Crystal & Symmetry & Case & Theory & Remark & Result \\
\hline
Si(100)-(2×1) surface with all dimers doubly occupied by H (one per dimer atom) & - & one impact of a neutral 25 eV Xe atom, incident along the normal, on a line that passes 1.92 Å from Si 1.2 Å below the top and 0.14 Å from Si 2.5 Å below the top, slab at 0 K, depths below the host's highest atom, negative above it & r²SCAN molecular dynamics & one trajectory, not a mean & projectile kinetic energy Ek at time 1.3 fs 25.02 eV; projectile kinetic energy Ek at time 11.6 fs 24.96 eV; projectile kinetic energy Ek at time 22.3 fs 24.76 eV; projectile kinetic energy Ek at time 33.1 fs 24.31 eV; projectile kinetic energy Ek at time 44.1 fs 23.06 eV; projectile kinetic energy Ek at time 55.1 fs 19.81 eV \\
amorphous In-Ga-Zn oxide (In:Ga:Zn = 1:1:4) & - & In atom (bonded to 4 O; 3.51 Å from the defect) at an O vacancy (charge 0; the missing O was bonded to 1 In, 1 Ga and 2 Zn; nearest metals Ga at 1.6 Å, Zn at 1.7 Å, In at 2.1 Å, Zn at 2.6 Å and Ga at 3.3 Å) & HSE06 on r²SCAN geometries & such values missed their lab check, which had only other elements; a learned potential made the glass & ¹¹⁵In quadrupolar coupling constant C_Q -200 MHz \\
wurtzite AlN & P63mc & Hf on Al's site next to Mg on Al's site, charge -1, spin 1/2, about Cs symmetry, nucleus: Mg with 4 N at 2.01 to 2.07 Å, part of the defect, 3.11 Å from the atom with the most spin & DD-PBE0 on HSE06 geometries & the isotropic part lacks core polarization & ²⁵Mg Fermi contact term a_iso 0.01 MHz; anisotropic ²⁵Mg hyperfine coupling constant b (A∥ = a + 2b) -0.05 MHz \\
W(NtBu)2(NMe2)2 adsorbed on Si0.5Ge0.5(100), with OH on each dimer's Si and H on its Ge, on alternate sides of the row & - & coverage 0.41 per nm², intact & RPBE-D3//r²SCAN+rVV10 & not checked against measurements; one random arrangement of the alloy & adsorption energy, negative when adsorption is favourable -0.89 eV \\
titanium monosilicide & Pnma & manganese at the titanium position (MnTi) & r2SCAN meta-GGA & - & partial charge on manganese from Bader analysis 0.56 e; atomic magnetic moment of manganese 3.21 Bohr magnetons; relaxation volume -1.5 Å³; shortest Mn-Si interatomic distance 2.53 Å; shortest Mn-Ti interatomic distance 3.18 Å \\
Ru at the Σ5 (001) twist grain boundary in bcc Mo & - & substituting for Mo, 1.01 solute atoms per nm² & r2SCAN meta-GGA & - & d_min(Ru-Mo) 2.47 Å; ruthenium solute charge by Bader partitioning -0.88 e; expansion normal to the boundary relative to the clean boundary -0.02 Å \\
(101)-oriented alpha-cristobalite SiO₂ with 4.9 Q3 Si-OH surface sites per nm² & - & loss peak (mostly the O-H stretch of weakly hydrogen-bonded OH bonded to Si; the lower in wavenumber of 2 such) in the infrared difference spectrum (after less before, reacting groups only, field normal to the surface, 20 cm-1 line width) of the step O-HfI3* + H2O → O-HfI2(OH)* + HI (earlier: HfI4 binds at O-H and loses I as HI), 1.6 nm² cell & r²SCAN+rVV10 & such values missed their lab check in r2SCAN+rVV10; the product may have lower forms & harmonic frequency ω 3712 1/cm \\
amorphous Ga-Zn mixed oxide with a molar Ga-to-Zn ratio of 2:1 & - & H atom (neighbours Ga at 1.62 Å (which has 3 O), Zn at 1.88 Å (3 O); nearest O at 2.55 and 2.72 Å) at an O vacancy holding one H (charge 0; as H on metal; the missing O was bonded to 2 Ga and 1 Zn; nearest metals Ga at 1.7 Å, Ga at 1.9 Å, Zn at 2.0 Å, Zn at 3.1 Å and Ga at 3.3 Å) & r2SCAN meta-GGA & a learned potential made the glass; it may ionize in a larger cell; this form is never the stable one in HSE06 & l = 0 component of the spin population in the atom's PAW augmentation sphere 0.025 electrons \\
amorphous In-Zn oxide (In:Zn = 1:5) & - & O atom (bonded to 1 In and 3 Zn; 3.94 Å from the defect) at an O vacancy holding one H (charge +1; as H on metal; the missing O was bonded to 1 In and 3 Zn; nearest metals Zn at 2.1 Å, Zn at 2.2 Å, Zn at 2.4 Å, In at 2.4 Å and Zn at 3.1 Å) & HSE06 on r²SCAN geometries & such values missed their lab check; a learned potential made the glass; the sign means little, as η is near 1 & ¹⁷O C_Q 2.93 MHz \\
Ge(111) with each top-layer Ge atom bearing one H & - & reaction Ge-H* + SiH3(NiPr2) → Ge-SiH3* + HNiPr2 (ligand exchange on a hydrogen-ended surface), 1.25 nm² cell & HSE06-D3(BJ)//r²SCAN+rVV10 & not checked against measurements; a lower path may exist & highest minimum-to-saddle barrier 0.66 eV; ΔE‡ measured from the infinitely separated reactants 0.08 eV; back-reaction barrier (largest minimum-to-saddle climb) 0.63 eV; overall activation energy, largest rise from any state to a later one, with desorption included 0.66 eV \\
elemental ruthenium & Fm-3m & in shear on (111) along [11-2], other stresses relaxed & DFT (PBEsol) & not checked against measurements; in r2SCAN an instability sets in before the peak & engineering shear strain at peak shear stress 21 % \\
O interstitial at the SiO₂/Si₀.₇₅Ge₀.₂₅(001) interface (Si₀.₇₅Ge₀.₂₅ strained to Si) & - & 1.7 Å into the Si0.75Ge0.25 from interface 1, bonded to 3 Si at charge +2, bonded to 2 Si at charge 0 & HSE06 hybrid DFT & one site in one model; one charge is only metastable; its rebonding leaves an atom further out short of a bond; this method missed its lab check & Et − Ev (+1/0), Si₀.₇₅Ge₀.₂₅ -1.34 eV; (+1/0) charge transition level below the CBM of Si₀.₇₅Ge₀.₂₅ 2.25 eV; E(+1/0) − EV, with EV of amorphous SiO₂ 2.40 eV; (+1/0) charge transition level below the CBM of amorphous SiO₂ 5.07 eV \\